Calculated properties

Compound  Symmetry  Case  Method  Remark  Ionization potential [eV]
Hf2S3Te  Pm  sheet, 1 layer  rVV10  doubtful  5.1
La1 Si1 Zn1(100) surface  #119  slab thickness = 4.2 Å  DFT (PBEsol)  -  2.9
Bi2 Sb4 Se1 Te8  #8  nanosheet, 1 ML  HSE06+D3  doubtful  5.3
As2 Li4 Sr1(11-20) surface  #166  slab thickness = 6.6 Å  hybrid DFT (HSE06)  -  4.2
At1 La1 O1  -  neutral Vac_At defect in a sheet, supercell size: 24 atoms  DFT (PBEsol)  doubtful  3.3
Ag1 In1 Se2(11-20) surface  #156  slab thickness = 8.6 Å  DFT (PBEsol)  -  5.5
Hf1 Se4 Te1  #10  nanosheet, 3-layer stack  rVV10  -  5.8
Cu1 Gd1 O2(11-20) surface  #166  slab thickness = 3.6 Å  DFT (PBEsol)  -  4.5